Relaxed structures from a DFT study of interstitial H near the interface of HfO2 on Ga-terminated GaAs(001)

They can include metastable forms and reference structures, such as a clean host or a free molecule. Learned potentials proposed many of the starting structures, and made any amorphous part.

A periodic cell (As40Ga48H3Hf38O87, charge -1), relaxed in r2SCAN:
216
Lattice="11.3358 0 0 0 11.3358 0 0.2078 -0.655 27.7449" pbc="T T T"
Ga 3.314 10.811 0.209
Ga 8.218 11.232 0.188
Ga 6.044 2.796 0.319
Ga 5.373 8.22 0.289
Ga 10.999 2.976 0.394
Ga 2.468 5.474 0.469
Ga 0.428 8.149 0.615
Ga 8.696 5.577 0.79
As 4.467 1.281 1.536
As 9.779 1.265 1.669
As 7.147 9.528 1.652
As 4.139 6.791 1.817
As 1.635 9.844 1.806
As 1.324 3.966 1.902
As 7.129 4.208 1.983
As 10.149 7.006 2.04
Ga 5.815 11.128 3.03
Ga 2.985 2.575 3.09
Ga 0.029 11.246 3.074
Ga 8.544 2.676 3.253
Ga 5.66 5.581 3.298
Ga 2.876 8.326 3.261
Ga 8.568 8.39 3.269
Ga 0.112 5.487 3.397
As 1.491 1.252 4.55
As 7.134 1.22 4.602
As 4.283 4.066 4.621
As 4.356 9.787 4.565
As 10.015 9.838 4.61
As 9.957 4.075 4.702
As 1.521 6.94 4.743
As 7.142 6.961 4.676
Ga 8.595 -0.111 6.043
Ga 0.109 2.67 6.027
Ga 5.74 2.669 6.014
Ga 5.742 8.409 6.046
Ga 2.896 11.165 5.989
Ga 2.942 5.508 6.096
Ga 8.535 5.513 6.083
Ga 0.062 8.395 6.056
As 4.316 1.263 7.414
As 9.97 6.965 7.447
As 10.02 1.29 7.48
As 1.497 4.092 7.458
As 7.136 4.089 7.501
As 4.353 6.966 7.487
As 1.493 9.789 7.489
As 7.163 9.815 7.451
Ga 2.956 2.703 8.84
Ga 0.066 5.53 8.823
Ga 0.076 -0.123 8.919
Ga 5.743 -0.107 8.857
Ga 8.603 2.699 8.912
Ga 5.755 5.558 8.922
Ga 2.916 8.369 8.91
Ga 8.555 8.384 8.852
As 1.566 1.318 10.273
As 7.157 1.28 10.31
As 4.322 4.122 10.306
As 10.017 4.167 10.308
As 1.482 6.888 10.264
As 7.174 7.008 10.324
As 4.358 9.822 10.301
As 9.922 9.796 10.289
Ga 11.34 8.305 11.586
Ga 2.967 -0.073 11.722
Ga 5.768 2.73 11.711
Ga 0.209 2.788 11.653
Ga 8.607 5.609 11.726
Ga 8.475 -0.184 11.791
Ga 2.885 5.502 11.753
Ga 5.768 8.446 11.758
As 10.089 1.338 12.901
As 1.494 9.691 12.87
As 7.171 4.22 13.136
As 4.331 6.987 13.057
As 4.378 1.377 13.197
As 9.961 7.017 13.19
As 1.509 4.114 13.286
As 7.049 9.793 13.363
Ga 11.168 10.883 14.079
Ga 8.609 2.636 14.254
Ga 2.794 8.303 14.395
Ga 5.586 5.511 14.507
Ga 0.274 5.852 14.53
Ga 6.012 0.333 14.71
Ga 3.275 3.015 14.668
Ga 8.695 8.513 14.717
O 7.608 1.262 14.92
O 9.808 9.972 14.966
O 1.659 6.983 15.092
O 4.304 4.416 15.338
H 3.381 9.284 15.432
O 0.582 -0.115 15.736
O 9.052 2.993 16.044
O 3.141 2.051 16.189
O 5.947 6.13 16.211
O 11.093 5.469 16.29
O 8.226 7.823 16.395
O 5.839 0.86 16.504
O 10.917 8.14 16.502
O 5.495 9.156 16.871
Hf 1.671 0.941 17.032
Hf 7.847 1.478 17.032
Hf 10.49 10.205 16.969
O 0.781 2.792 17.128
O 3.342 -0.195 17.204
O 8.765 -0.18 17.224
Hf 1.426 7.038 17.158
O 3.488 7.3 17.2
Hf 10.414 3.836 17.299
Hf 4.247 5.287 17.297
Hf 6.402 7.614 17.538
O 2.214 5.162 17.639
O 1.69 9.019 17.784
Hf 9.739 7.345 17.9
Hf 3.783 9.344 17.927
Hf 4.57 1.421 17.982
O 11.378 0.318 18.186
O 4.093 3.504 18.293
O 9.272 5.335 18.321
O 6.575 2.023 18.642
O 9.192 2.358 18.557
O 5.358 6.103 18.744
O 10.312 9.179 18.757
Hf 1.998 3.579 18.877
O 0.221 6.957 18.877
O 7.936 7.842 18.921
O 2.49 1.552 18.964
O 4.942 -0.077 19.248
O 11.281 3.877 19.201
O 5.054 8.497 19.386
Hf 0.899 8.992 19.68
Hf 10.605 1.17 19.857
O 2.746 10.092 20.023
O 2.566 7.374 20.067
Hf 9.648 4.744 20.214
Hf 7.67 2.17 20.323
O 8.839 0.495 20.435
O 2.307 4.636 20.577
Hf 4.536 6.806 20.591
O 0.248 10.778 20.657
O 7.737 4.172 20.841
Hf 4.92 10.024 20.828
Hf 7.977 8.105 20.866
O 0.823 1.912 21.049
Hf 2.329 0.464 21.127
O 9.745 2.782 21.088
O 9.288 6.57 21.125
O 5.067 4.827 21.3
O 6.815 9.744 21.304
O 6.482 6.883 21.362
Hf 1.478 6.424 21.513
O 0.483 8.214 21.527
O 11.182 5.113 21.557
O 9.288 9.453 21.639
O 3.531 2.231 21.672
O 6.747 1.2 21.823
O 4.43 8.397 22.017
O 4.159 -0.037 22.149
Hf 3.442 4.114 22.232
Hf 8.106 -0.333 22.309
Hf 6.718 5.06 22.441
O 3.253 6.263 22.446
Hf 11.285 3.14 22.469
Hf 11.11 9.903 22.635
O 1.656 -0.538 22.746
Hf 10.074 6.333 23.119
O 9.937 0.239 23.151
O 1.669 3.899 23.215
Hf 4.741 1.507 23.358
O 8.016 6.347 23.392
O 6.408 3.192 23.478
O 0.733 6.45 23.537
O 9.926 4.255 23.554
O 10.169 8.343 23.716
Hf 4.225 7.746 23.942
O 0.362 1.988 24.041
O 5.568 5.728 24.045
O 7.711 10.276 24.099
O 3.947 3.454 24.175
O 3.031 1.156 24.493
O 4.377 9.868 24.489
O 2.319 8.354 24.555
Hf 2.45 10.437 24.726
O 5.996 0.856 24.773
O 6.07 8.063 24.758
O 0.2 10.265 24.751
Hf 1.958 2.933 25.075
Hf 10.559 0.724 25.174
Hf 7.156 2.536 25.237
O 9.141 2.172 25.292
O 3.367 6.215 25.278
O 9.754 6.291 25.296
Hf 1.422 6.611 25.433
Hf 7.438 6.606 25.36
Hf 6.249 10.034 25.392
O 7.823 4.475 25.502
Hf 9.933 4.274 25.591
O 0.656 4.585 25.573
Hf 10.01 8.8 25.628
Hf 4.742 4.775 25.679
O 8.178 8.304 26.207
O 0.5 1.813 26.464
O 9.692 10.645 26.511
O 2.437 -0.625 26.641
O 5.692 3.142 26.553
O 3.09 3.89 26.638
O 11.523 7.957 26.585
O 5.895 6.184 26.744
O 6.876 -0.448 27.063
O 4.762 8.983 27.207
H 7.609 1.774 27.276
H 8.29 5.91 27.489
O 10.037 3.722 27.597
O 1.754 6.259 27.55

A periodic cell (As40Ga48H3Hf38O87, charge -1), relaxed in r2SCAN:
216
Lattice="11.3358 0 0 0 11.3358 0 0.2078 -0.655 27.7449" pbc="T T T"
Ga 8.287 0.34 0.231
Ga 3.371 10.846 0.227
Ga 5.515 8.308 0.256
Ga 5.88 2.671 0.425
Ga 11.034 3.031 0.401
Ga 2.502 5.53 0.474
Ga 0.386 8.142 0.591
Ga 8.701 5.52 0.76
As 7.177 9.774 1.553
As 4.351 1.258 1.672
As 9.987 1.254 1.703
As 4.188 6.891 1.757
As 1.678 9.799 1.763
As 1.344 4.046 1.91
As 7.05 4.192 1.888
As 10.106 7.018 2.01
H 9.854 4.073 2.1
Ga 8.903 3.038 3
Ga 0.131 11.197 3.095
Ga 5.859 11.228 3.127
Ga 2.928 2.657 3.158
Ga 5.654 5.602 3.233
Ga 8.594 8.518 3.171
Ga 2.924 8.354 3.262
Ga 0.08 5.522 3.42
As 7.3 1.398 4.478
As 1.493 1.275 4.589
As 4.307 4.112 4.622
As 7.165 7.021 4.577
As 4.387 9.825 4.571
As 10.039 9.867 4.608
As 1.546 6.98 4.724
As 10.02 4.153 4.857
Ga 5.817 2.676 5.949
Ga 2.934 -0.132 6.003
Ga 8.576 -0.036 5.977
Ga 0.088 8.422 6.049
Ga 5.769 8.42 6.019
Ga 0.128 2.678 6.105
Ga 2.952 5.543 6.088
Ga 8.532 5.605 6.093
As 4.367 1.31 7.391
As 7.191 9.844 7.41
As 10.013 1.287 7.491
As 1.539 4.117 7.476
As 7.139 4.135 7.479
As 4.373 6.992 7.473
As 9.991 7.017 7.458
As 1.512 9.821 7.482
Ga 5.765 -0.093 8.826
Ga 3 2.724 8.838
Ga 0.077 5.548 8.815
Ga 8.569 8.432 8.844
Ga 0.086 -0.111 8.919
Ga 8.607 2.732 8.888
Ga 5.761 5.579 8.912
Ga 2.93 8.389 8.893
As 1.585 1.334 10.254
As 7.169 1.297 10.29
As 4.343 4.144 10.311
As 10.026 4.18 10.296
As 1.496 6.904 10.254
As 7.186 7.032 10.305
As 4.374 9.839 10.28
As 9.938 9.815 10.298
Ga 0.216 2.794 11.634
Ga 11.35 8.309 11.581
Ga 2.974 -0.069 11.699
Ga 5.781 2.736 11.698
Ga 2.89 5.513 11.745
Ga 8.611 5.62 11.704
Ga 5.771 8.452 11.74
Ga 8.482 -0.166 11.779
As 10.098 1.346 12.895
As 1.506 9.696 12.862
As 7.182 4.225 13.121
As 4.337 6.995 13.054
As 4.383 1.376 13.173
As 9.963 7.014 13.179
As 1.514 4.112 13.27
As 7.055 9.794 13.344
Ga 11.163 10.874 14.06
Ga 8.609 2.636 14.242
Ga 2.787 8.295 14.391
Ga 5.582 5.495 14.487
Ga 0.27 5.837 14.511
Ga 3.269 2.99 14.646
Ga 6.009 0.322 14.678
Ga 8.685 8.498 14.704
O 7.596 1.265 14.903
O 9.807 9.953 14.949
O 1.65 6.972 15.084
O 4.3 4.392 15.315
H 3.356 9.263 15.453
O 0.569 -0.141 15.726
O 9.043 2.973 16.04
O 3.128 2.025 16.171
O 5.942 6.094 16.2
O 11.094 5.441 16.274
O 8.213 7.808 16.387
O 5.827 0.828 16.479
O 10.902 8.111 16.495
O 5.487 9.12 16.846
Hf 10.48 10.177 16.949
Hf 1.658 0.915 17.016
Hf 7.832 1.452 17.011
O 0.77 2.763 17.12
Hf 1.416 7.005 17.146
O 3.323 -0.226 17.176
O 8.756 -0.201 17.201
O 3.483 7.259 17.189
Hf 10.407 3.818 17.281
Hf 4.233 5.244 17.271
Hf 6.387 7.577 17.521
O 2.202 5.128 17.63
O 1.684 8.981 17.781
Hf 9.721 7.325 17.896
Hf 3.781 9.316 17.895
Hf 4.555 1.376 17.956
O 11.371 0.283 18.177
O 4.077 3.462 18.274
O 9.253 5.305 18.303
O 6.55 1.969 18.628
O 9.168 2.327 18.553
O 5.348 6.042 18.729
O 10.297 9.154 18.743
Hf 1.985 3.539 18.86
O 0.202 6.927 18.865
O 7.909 7.804 18.918
O 2.481 1.514 18.955
O 4.92 -0.161 19.197
O 11.262 3.843 19.188
O 5.033 8.435 19.362
Hf 0.876 8.952 19.668
Hf 10.587 1.128 19.84
O 2.718 10.053 20.026
O 2.534 7.319 20.055
Hf 9.616 4.696 20.189
Hf 7.655 2.114 20.299
O 8.826 0.438 20.418
Hf 4.511 6.732 20.549
O 2.291 4.585 20.571
O 0.218 10.735 20.657
O 7.709 4.109 20.839
Hf 4.875 9.972 20.805
Hf 7.915 8.036 20.864
O 0.799 1.872 21.036
Hf 2.295 0.417 21.133
O 9.724 2.735 21.073
O 9.26 6.528 21.09
O 5.035 4.738 21.308
O 6.768 9.682 21.307
O 6.433 6.791 21.358
O 11.153 5.081 21.523
Hf 1.444 6.378 21.493
O 0.445 8.166 21.518
O 9.248 9.383 21.625
O 3.479 2.169 21.702
O 6.736 1.147 21.796
O 4.37 8.334 21.962
O 4.14 -0.087 22.139
Hf 3.399 4.051 22.242
Hf 8.077 -0.387 22.276
Hf 11.26 3.118 22.442
Hf 6.678 4.945 22.446
O 3.224 6.204 22.433
Hf 11.07 9.856 22.63
O 1.62 10.738 22.745
Hf 10.033 6.317 23.08
O 9.901 0.175 23.152
O 1.628 3.888 23.213
O 7.968 6.277 23.332
Hf 4.696 1.449 23.394
O 9.894 4.242 23.514
O 0.68 6.422 23.522
O 6.342 3.034 23.55
O 10.111 8.325 23.73
Hf 4.139 7.633 23.859
O 0.336 1.961 24.005
O 5.55 5.627 24.051
O 7.644 10.252 24.079
O 3.897 3.4 24.199
O 4.342 9.765 24.426
O 2.977 1.097 24.501
O 2.283 8.293 24.54
O 6.022 7.987 24.578
Hf 2.405 10.379 24.713
O 5.887 0.698 24.833
O 11.507 10.23 24.779
Hf 1.901 2.918 25.089
Hf 10.557 0.715 25.157
O 3.329 6.127 25.236
O 9.126 2.148 25.261
Hf 7.118 2.342 25.316
O 9.629 6.288 25.259
Hf 7.39 6.526 25.301
Hf 6.155 9.849 25.299
Hf 1.38 6.562 25.424
Hf 9.829 4.256 25.547
O 7.735 4.386 25.468
O 0.6 4.566 25.558
Hf 9.891 8.789 25.631
Hf 4.738 4.694 25.699
O 7.982 8.344 26.122
O 0.517 1.794 26.443
O 9.545 10.67 26.44
O 5.708 3.048 26.616
O 11.413 7.915 26.562
O 2.49 10.615 26.626
O 3.078 3.873 26.658
O 5.852 6.222 26.705
O 7.303 0.927 27.205
O 5.083 9.249 27.168
H 8.34 5.863 27.396
O 10.014 3.679 27.495
O 1.742 6.276 27.519

A periodic cell (As40Ga48H3Hf38O87, net moment 1 μB), relaxed in r2SCAN:
216
Lattice="11.3358 0 0 0 11.3358 0 0.2078 -0.655 27.7449" pbc="T T T"
Ga 3.316 10.816 0.199
Ga 5.406 8.234 0.268
Ga 8.431 11.174 0.303
Ga 5.905 2.881 0.423
Ga 11.023 2.996 0.384
Ga 2.487 5.471 0.468
Ga 0.443 8.133 0.605
Ga 8.711 5.596 0.775
As 4.367 1.293 1.6
As 9.851 1.297 1.714
As 7.163 9.539 1.659
As 4.161 6.807 1.796
As 1.652 9.826 1.792
As 1.324 3.984 1.907
As 7.164 4.218 1.978
As 10.154 7.014 2.036
Ga 5.801 11.151 3.042
Ga 0.072 11.23 3.099
Ga 2.919 2.583 3.157
Ga 8.547 2.673 3.276
Ga 5.669 5.59 3.291
Ga 2.888 8.319 3.261
Ga 8.581 8.391 3.282
Ga 0.107 5.494 3.402
As 1.472 1.24 4.603
As 7.134 1.219 4.606
As 4.288 4.071 4.613
As 4.36 9.783 4.565
As 10.027 9.835 4.613
As 9.958 4.078 4.708
As 1.528 6.937 4.74
As 7.148 6.963 4.676
Ga 8.598 -0.119 6.046
Ga 5.738 2.672 6.018
Ga 2.907 11.156 6.009
Ga 0.086 2.665 6.056
Ga 2.945 5.504 6.097
Ga 8.536 5.513 6.09
Ga 0.07 8.388 6.062
Ga 5.742 8.404 6.052
As 4.324 1.26 7.419
As 9.975 6.958 7.447
As 7.167 9.806 7.448
As 10.006 1.279 7.493
As 1.5 4.086 7.455
As 7.135 4.085 7.5
As 4.353 6.958 7.485
As 1.498 9.778 7.494
Ga 2.954 2.696 8.842
Ga 0.069 5.52 8.823
Ga 0.076 -0.137 8.921
Ga 5.749 -0.118 8.858
Ga 8.592 2.689 8.918
Ga 5.75 5.548 8.923
Ga 2.918 8.355 8.915
Ga 8.556 8.375 8.851
As 1.566 1.304 10.266
As 7.156 1.264 10.313
As 4.322 4.11 10.308
As 10.015 4.154 10.299
As 1.485 6.873 10.263
As 7.168 7.001 10.316
As 4.363 9.809 10.296
As 9.923 9.782 10.287
Ga 0.202 2.768 11.642
Ga 11.341 8.288 11.579
Ga 2.971 -0.087 11.712
Ga 5.762 2.705 11.71
Ga 8.599 5.595 11.706
Ga 8.476 -0.2 11.791
Ga 2.885 5.489 11.755
Ga 5.768 8.434 11.76
As 10.09 1.319 12.897
As 1.498 9.679 12.855
As 7.169 4.201 13.114
As 4.33 6.979 13.064
As 4.379 1.344 13.198
As 9.956 6.992 13.168
As 1.51 4.081 13.27
As 7.054 9.779 13.363
Ga 11.183 10.872 14.073
Ga 8.604 2.621 14.234
Ga 2.769 8.281 14.388
Ga 5.577 5.469 14.483
Ga 0.262 5.81 14.491
Ga 6.002 0.297 14.73
Ga 3.263 2.97 14.657
Ga 8.709 8.491 14.691
O 7.572 1.275 14.911
O 9.825 9.948 14.951
O 1.625 6.962 15.057
O 4.289 4.378 15.32
H 3.305 9.271 15.462
O 0.608 -0.152 15.734
O 9.069 2.966 16.02
O 3.15 1.998 16.18
O 5.949 6.068 16.192
O 11.113 5.428 16.267
O 8.221 7.783 16.359
O 5.858 0.78 16.541
O 10.887 8.093 16.484
O 5.475 9.082 16.785
Hf 1.695 0.896 17.042
Hf 7.861 1.457 17.008
Hf 10.502 10.171 16.952
O 0.784 2.743 17.135
Hf 1.374 6.97 17.121
O 3.442 7.232 17.119
O 8.784 -0.203 17.202
O 3.377 -0.232 17.291
Hf 10.422 3.799 17.28
Hf 4.234 5.246 17.268
Hf 6.42 7.572 17.472
O 2.203 5.119 17.627
O 1.649 8.963 17.746
Hf 3.74 9.22 17.807
Hf 9.721 7.317 17.892
Hf 4.591 1.429 18.003
O 11.394 0.267 18.184
O 4.09 3.485 18.293
O 9.265 5.301 18.292
O 9.22 2.331 18.536
O 6.608 2.067 18.591
O 5.332 6.118 18.708
O 10.302 9.145 18.745
Hf 1.985 3.553 18.877
O 0.199 6.912 18.867
O 7.916 7.82 18.889
O 2.47 1.54 18.979
O 11.28 3.858 19.194
O 4.999 8.533 19.321
O 4.936 0.17 19.472
Hf 0.89 8.972 19.657
Hf 10.608 1.152 19.83
O 2.554 7.34 20.036
O 2.736 10.074 20.001
Hf 9.643 4.723 20.186
Hf 7.664 2.154 20.299
O 8.838 0.48 20.404
Hf 4.52 6.802 20.545
O 2.293 4.598 20.591
O 0.234 10.753 20.643
O 7.727 4.158 20.808
Hf 7.972 8.097 20.827
Hf 4.89 10.028 20.787
Hf 2.34 0.451 21.092
O 0.813 1.885 21.053
O 9.735 2.767 21.078
O 9.276 6.549 21.099
O 6.803 9.734 21.224
O 5.043 4.827 21.264
O 6.469 6.88 21.322
Hf 1.465 6.399 21.489
O 0.479 8.191 21.508
O 11.166 5.092 21.55
O 9.283 9.434 21.604
O 3.539 2.203 21.697
O 6.762 1.194 21.819
O 4.414 8.376 21.979
O 4.128 -0.097 22.191
Hf 3.447 4.093 22.238
Hf 8.088 -0.35 22.251
Hf 6.707 5.063 22.38
O 3.235 6.245 22.435
Hf 11.278 3.125 22.453
Hf 11.096 9.89 22.607
O 1.631 10.795 22.728
Hf 10.06 6.317 23.086
O 9.893 0.201 23.176
O 1.669 3.865 23.219
Hf 4.696 1.444 23.369
O 6.415 3.188 23.431
O 8.003 6.332 23.36
O 0.714 6.423 23.524
O 9.916 4.237 23.558
O 10.15 8.325 23.686
Hf 4.189 7.703 23.878
O 0.313 1.985 24.05
O 5.551 5.688 24.014
O 7.605 10.243 24.013
O 3.948 3.42 24.188
O 2.994 1.129 24.5
O 2.307 8.326 24.516
O 4.377 9.834 24.475
O 6.04 8.014 24.686
O 0.188 10.232 24.735
Hf 2.427 10.401 24.692
O 5.964 0.852 24.831
Hf 1.94 2.91 25.078
Hf 10.544 0.697 25.172
Hf 7.129 2.548 25.156
O 3.357 6.194 25.259
O 9.727 6.306 25.291
Hf 7.428 6.587 25.319
Hf 6.226 9.925 25.337
O 9.085 2.118 25.372
Hf 1.411 6.581 25.417
O 7.824 4.478 25.473
Hf 9.915 4.274 25.585
O 0.644 4.575 25.575
Hf 10.009 8.746 25.604
Hf 4.731 4.769 25.664
O 8.106 8.354 26.131
O 0.502 1.795 26.462
O 9.769 10.571 26.547
O 5.764 3.167 26.564
O 3.101 3.868 26.64
O 11.521 7.918 26.571
O 2.441 10.653 26.612
O 5.889 6.201 26.714
O 7.132 -0.406 26.982
O 4.899 9.09 27.208
H 6.733 0.449 27.273
H 8.292 5.917 27.468
O 1.771 6.249 27.538
O 10.037 3.721 27.587

A periodic cell (As40Ga48H3Hf38O87, charge +1), relaxed in HSE06:
216
Lattice="11.3358 0 0 0 11.3358 0 0.2078 -0.655 27.7449" pbc="T T T"
Ga 5.504 8.308 0.228
Ga 3.379 10.867 0.21
Ga 8.464 0.101 0.436
Ga 5.917 2.795 0.438
Ga 11.084 3.03 0.378
Ga 2.504 5.557 0.473
Ga 0.425 8.178 0.585
Ga 8.736 5.566 0.797
As 4.399 1.296 1.63
As 7.187 9.681 1.616
As 10.021 1.346 1.811
As 4.229 6.873 1.757
As 1.71 9.825 1.779
As 1.362 4.05 1.907
As 7.191 4.168 1.974
As 10.163 7.036 2.024
Ga 0.196 11.234 3.144
Ga 5.822 11.182 3.097
Ga 2.963 2.656 3.156
Ga 8.628 8.475 3.24
Ga 8.614 2.692 3.311
Ga 5.717 5.608 3.255
Ga 2.939 8.334 3.26
Ga 0.13 5.537 3.413
As 7.182 1.243 4.622
As 1.56 1.283 4.614
As 4.338 4.116 4.608
As 7.193 7.01 4.618
As 4.391 9.8 4.58
As 10.085 9.867 4.61
As 10.002 4.116 4.726
As 1.57 6.965 4.737
Ga 5.783 2.707 6.023
Ga 5.786 8.412 6.043
Ga 2.964 11.188 6.034
Ga 8.645 -0.104 6.056
Ga 0.137 2.691 6.06
Ga 2.981 5.53 6.1
Ga 8.57 5.565 6.077
Ga 0.113 8.411 6.067
As 4.378 1.289 7.428
As 10.015 6.984 7.447
As 7.21 9.814 7.441
As 10.053 1.3 7.487
As 1.544 4.107 7.459
As 7.177 4.126 7.488
As 4.394 6.979 7.48
As 1.538 9.804 7.493
Ga 2.993 2.713 8.85
Ga 0.104 5.537 8.823
Ga 0.113 -0.12 8.925
Ga 5.796 -0.108 8.857
Ga 8.63 2.713 8.904
Ga 5.784 5.567 8.923
Ga 2.957 8.374 8.911
Ga 8.595 8.392 8.858
As 1.601 1.316 10.266
As 7.202 1.278 10.301
As 4.361 4.126 10.308
As 10.048 4.167 10.293
As 1.525 6.891 10.258
As 7.197 7.018 10.316
As 4.401 9.821 10.293
As 9.962 9.801 10.29
Ga 0.227 2.776 11.638
Ga 11.38 8.301 11.578
Ga 3.007 -0.079 11.708
Ga 5.798 2.708 11.698
Ga 8.624 5.603 11.695
Ga 8.512 -0.188 11.791
Ga 2.917 5.5 11.751
Ga 5.802 8.449 11.767
As 10.121 1.325 12.905
As 1.535 9.694 12.861
As 7.203 4.197 13.098
As 4.365 6.98 13.071
As 9.989 6.994 13.15
As 4.415 1.344 13.186
As 1.54 4.082 13.256
As 7.093 9.792 13.363
Ga 11.216 10.88 14.09
Ga 8.629 2.624 14.243
Ga 2.78 8.26 14.383
Ga 5.591 5.426 14.466
Ga 0.281 5.799 14.479
Ga 3.271 2.941 14.649
Ga 6.025 0.3 14.731
Ga 8.753 8.486 14.676
O 7.575 1.299 14.921
O 1.616 6.972 15.05
O 9.86 9.942 14.955
O 4.285 4.359 15.304
H 3.293 9.283 15.466
O 0.618 -0.144 15.761
O 9.089 2.962 16.03
O 3.141 1.975 16.174
O 5.984 5.987 16.18
O 11.143 5.409 16.256
O 8.258 7.74 16.329
O 5.87 0.76 16.549
O 10.899 8.092 16.502
O 5.528 9.004 16.692
Hf 7.867 1.458 17.008
O 3.44 7.188 17.037
Hf 10.511 10.175 16.957
Hf 1.708 0.891 17.078
Hf 1.369 6.953 17.116
O 8.804 -0.194 17.203
O 0.793 2.736 17.185
Hf 4.233 5.216 17.245
O 3.395 -0.243 17.332
Hf 10.433 3.805 17.286
Hf 6.475 7.511 17.403
Hf 3.779 9.169 17.649
O 2.211 5.12 17.658
O 1.688 8.93 17.768
Hf 9.736 7.327 17.909
Hf 4.603 1.424 18.017
O 11.408 0.248 18.215
O 4.08 3.476 18.292
O 9.257 5.304 18.278
O 6.614 2.075 18.578
O 9.217 2.329 18.555
O 5.315 6.143 18.672
O 10.315 9.147 18.75
Hf 1.974 3.548 18.895
O 0.194 6.907 18.869
O 7.905 7.825 18.868
O 2.469 1.546 19.007
O 11.262 3.88 19.208
O 4.901 8.57 19.277
O 4.954 0.226 19.525
Hf 0.903 8.974 19.665
Hf 10.58 1.141 19.837
O 2.502 7.33 20.052
O 2.684 10.104 20.094
Hf 9.604 4.718 20.171
Hf 7.646 2.135 20.301
O 8.818 0.466 20.419
Hf 4.473 6.814 20.491
O 2.245 4.579 20.635
O 0.201 10.751 20.683
O 7.684 4.145 20.799
Hf 7.921 8.095 20.808
Hf 4.816 10.04 20.76
O 0.761 1.889 21.071
O 9.696 2.771 21.087
O 9.234 6.55 21.075
Hf 2.271 0.451 21.15
O 4.964 4.844 21.242
O 6.742 9.715 21.242
O 6.42 6.864 21.271
Hf 1.412 6.389 21.49
O 0.437 8.19 21.515
O 11.103 5.1 21.563
O 9.232 9.41 21.617
O 6.774 1.19 21.836
O 3.481 2.204 21.771
O 4.366 8.354 21.943
O 4.075 -0.106 22.21
Hf 8.039 -0.372 22.251
Hf 3.408 4.103 22.28
Hf 6.639 5.06 22.325
Hf 11.237 3.154 22.45
O 3.171 6.243 22.45
Hf 11.044 9.871 22.614
O 1.559 10.793 22.791
Hf 9.999 6.331 23.076
O 9.854 0.187 23.192
O 1.625 3.876 23.248
O 7.942 6.323 23.297
Hf 4.6 1.419 23.405
O 6.288 3.171 23.391
O 0.644 6.431 23.534
O 9.876 4.256 23.584
O 10.085 8.335 23.724
Hf 4.107 7.669 23.823
O 5.511 5.664 24.011
O 0.234 2.028 24.067
O 7.592 10.285 24.061
O 3.882 3.41 24.245
O 2.916 1.118 24.537
O 5.987 8.018 24.547
O 2.254 8.313 24.526
O 4.313 9.803 24.459
Hf 2.362 10.383 24.722
O 11.449 10.232 24.809
O 5.91 0.811 24.855
Hf 10.5 0.704 25.145
Hf 7.059 2.527 25.075
Hf 1.874 2.927 25.105
O 3.317 6.164 25.235
Hf 7.351 6.575 25.237
O 9.595 6.333 25.282
Hf 6.143 9.852 25.28
O 9.009 2.113 25.429
O 7.729 4.468 25.413
Hf 1.366 6.587 25.417
Hf 9.826 4.315 25.6
O 0.573 4.595 25.607
Hf 9.883 8.773 25.628
Hf 4.697 4.751 25.682
O 7.945 8.374 26.1
O 0.499 1.772 26.461
O 9.555 10.637 26.531
O 5.796 3.069 26.584
O 11.407 7.912 26.568
O 2.466 10.609 26.639
O 3.086 3.896 26.671
O 5.853 6.248 26.679
H 8.203 1.388 27.029
O 5.109 9.276 27.192
H 8.305 5.821 27.432
O 7.492 0.89 27.476
O 1.774 6.315 27.521
O 10.028 3.684 27.58
